Compound	Space group	Case	Theory	Remark	Defect–dislocation interaction energy, with attraction counted as positive [eV]
Nb	Im-3m, no. 229	substitutional V on the Nb site at the 1/2⟨111⟩ screw dislocation, dislocation with b = 1/2⟨111⟩ lying along ⟨111⟩, defect–image distance 8.5 Å along the line	RPBE on PBEsol geometries	the same calculation in r2SCAN missed its lab check in other metals	0.04